Task: estimate the r2SCAN+D3(BJ) result for Bi6TeSe5 (P3m1) (+2% biaxial strain in the (0001) plane).
Answer: calculated bandgap 0.00 eV